{"formula": "orthorhombic Nb8Sn3AuC4", "sg": "Imm2", "xc": "DFT-PBEsol", "remark": "doubtful", "enthalpy of mixing ΔH_mix from the P63/mmc end members Nb2AuC and Nb2SnC [meV per atom]": -10.17}
{"formula": "monoclinic Nb4SnAuC2", "sg": "C2/m", "xc": "DFT-HSE06", "remark": "doubtful: the cell and its end members may not have kept one structure", "enthalpy of mixing ΔH_mix from the P63/mmc end members Nb2AuC and Nb2SnC [meV per atom]": -64.42}